Computed values

r²SCAN gives ordered Hf<sub>0.5</sub>Zr<sub>0.5</sub>N [P4/mmm] a DOS within ~0.4 eV of E<sub>F</sub> of 0.307 states/eV per atom, a Voigt–Reuss–Hill shear modulus of 164.3 GPa, a Hill Young's modulus E<sub>H</sub> of 410.5 GPa, a mixing enthalpy with respect to Fm-3m HfN and Fm-3m ZrN of 1.647 meV atom⁻¹, a Voigt-Reuss-Hill Poisson ratio ν<sub>VRH</sub> of 0.249 and a polycrystalline P-wave velocity of 6.859 km s⁻¹.
PBE+D3(BJ) gives Nb substituting for Ti in TiSnTe4 [P3m1] (1 in 4) a DOS within ~0.4 eV of E<sub>F</sub> of 0.633 states/eV per atom.
PBEsol gives Ga<sub>As</sub><sup>0</sup> in Ga<sub>2</sub>NAs [P3m1] (36-atom simulation cell) a DOS within ~0.4 eV of E<sub>F</sub> of 0.132 states/eV per atom.
PBE predicts that Be4CuCd [F-43m] (remark: doubtful) has a DOS within ~0.4 eV of E<sub>F</sub> of 0.154 states/eV per atom.